First-principles data

Calculations on the reaction Hf-O-H* + GaMe3 → Hf-O-GaMe2* + CH4 (next cycle's ligand exchange; following O-H* + HfCl4 → O-HfCl3* + HCl and then O-HfCl3* + H2O → O-HfCl2(OH)* + HCl and then O-HfCl2(OH)* + H2O → O-HfCl(OH)2* + HCl and then O-HfCl(OH)2* + H2O → O-Hf(OH)3* + HCl; the grafted Hf is bonded to one O and one OH of the surface) on α-cristobalite SiO2(101) with 4.9 single silanols per nm² (1.63 nm² cell) with rev-vdW-DF2//r2SCAN+rVV10 (remark: r2SCAN+rVV10 missed its lab check on barriers) yield an activation energy from the adsorbed state of 0.69 eV, a ΔETS with reactants at infinite separation as reference of 0.00 eV, a reverse reaction barrier relative to the adsorbed product state of 1.43 eV and a max(Ej − Ei) over all states i and later states j of the reaction path, including the desorbed state of 0.69 eV.

With ωB97M-V//r2SCAN+rVV10, we obtain for the reaction SiCl2(g) + H* → SiHCl2* (insertion in a surface bond) at a surface Si atom at a step's edge on H-covered Si(001)-2×1 with unrebonded SB steps (4.73 nm² cell) (remark: not checked against measurements) an activation energy from the adsorbed state of 0.78 eV, a ΔETS with reactants at infinite separation as reference of 0.37 eV, a reverse reaction barrier of 1.91 eV and a max(Ej − Ei) over all states i and later states j of the reaction path of 0.78 eV.